- amorphous InGaZnO4 (cooled at 270 K/ps), O atom (bonded to 1 Ga and 2 Zn at 1.79 to 1.95 Å), defect-free, quenched sample 7: r2SCAN with semicore states (remark: such values missed their lab check; a learned potential made the glass) ¹⁷O QCC (C_Q) 5.19 MHz